DFT results

PET-OMat-S (machine-learned potential) gives chalcopyrite zinc germanium arsenide in #122 (+1.2% biaxial strain parallel to (110)) an E_strained − E_unstrained of 2.846 meV atom⁻¹ and a mean in-plane normal stress in the tension-positive convention of 1.551 GPa.

optPBE-vdW predicts that ringwoodite (magnesium orthosilicate) (-2.4% biaxial strain parallel to (001)) has an E_strained − E_unstrained of 13.60 meV atom⁻¹ and a mean in-plane normal stress in the tension-positive convention of -9.538 GPa.

DFT (PBEsol) predicts that Ge2Si in P3m1 (-2.25% biaxial strain in the (0001) plane) has an E_strained − E_unstrained of 13.48 meV atom⁻¹ and a mean in-plane normal stress in the tension-positive convention of -4.569 GPa.

DFT (PBEsol) predicts that tetragonal Ga3PAs2 in #119 (biaxially strained by +2.4% in the (001) plane, cell otherwise fixed) has an E_strained − E_unstrained of 11.97 meV atom⁻¹ and a mean in-plane normal stress in the tension-positive convention of 3.649 GPa.

rVV10 gives Sn3PtS6Se2 in P3m1 (-2.4% uniaxial strain along [11-20]) an E_strained − E_unstrained of 4.667 meV atom⁻¹ and an applied uniaxial stress (σ > 0 for tension) of -2.695 GPa.

PET-OMat-S (machine-learned potential) predicts that tetragonal Ta3Cr in #123 (+2% biaxial strain parallel to (100)) has an E_strained − E_unstrained of 9.357 meV atom⁻¹ and a mean in-plane normal stress in the tension-positive convention of 4.543 GPa.

DFT (PBEsol) gives monoclinic yttrium(III) selenide in #12 (+3% biaxial strain parallel to (001)) an E_strained − E_unstrained of 12.99 meV atom⁻¹ and a mean in-plane normal stress in the tension-positive convention of 2.399 GPa.

HSE06 hybrid DFT predicts that rhombohedral ordered AlP0.6Sb0.4 in #160 (-4.5% biaxial strain parallel to (10-10)) has an E_strained − E_unstrained of 48.09 meV atom⁻¹ and a mean in-plane normal stress in the tension-positive convention of -7.597 GPa.

PET-OMAD-S (machine-learned potential) predicts that hexagonal nickel nitride (-1.2% biaxial strain parallel to (10-10)) has an E_strained − E_unstrained of 2.642 meV atom⁻¹ and a mean in-plane normal stress in the tension-positive convention of -3.740 GPa.

r2SCAN meta-GGA gives wurtzite BeO in P63mc (+3.6% shear strain between [0001] and [1-100]) an E_strained − E_unstrained of 4.083 meV atom⁻¹ and a τ_shear of 5.270 GPa.

DFT (PBEsol) gives anatase titanium dioxide in #141 (ε_[100] = +1.5%, uniaxial) an E_strained − E_unstrained of 1.819 meV atom⁻¹ and an applied uniaxial stress (σ > 0 for tension) of 3.500 GPa.

r2SCAN+D4 predicts that tetragonal Ba2Lu2O5 in #123 (-3% biaxial strain parallel to (001)) has an E_strained − E_unstrained of 24.15 meV atom⁻¹ and a mean in-plane normal stress in the tension-positive convention of -7.599 GPa.

DFT (PBEsol) gives BiAsO4 in I41/a (-1.5% biaxial strain in the (110) plane) an E_strained − E_unstrained of 3.567 meV atom⁻¹ and a mean in-plane normal stress in the tension-positive convention of -3.046 GPa.

SCAN+rVV10 gives cubic BAs in F-43m (-2% uniaxial strain along [001]) an E_strained − E_unstrained of 4.574 meV atom⁻¹ and an applied uniaxial stress (σ > 0 for tension) of -5.285 GPa.

rev-vdW-DF2 gives tetragonal LiCuSc2Se4 in #121 ([100]–[001] shear strain: +5.4%) an E_strained − E_unstrained of 2.786 meV atom⁻¹ and a τ_shear of 0.659 GPa.

vdW-DF2 predicts that orthorhombic indium monosulfide in #58 (-2.4% biaxial strain parallel to (100)) has an E_strained − E_unstrained of 5.112 meV atom⁻¹ and a mean in-plane normal stress in the tension-positive convention of -1.209 GPa.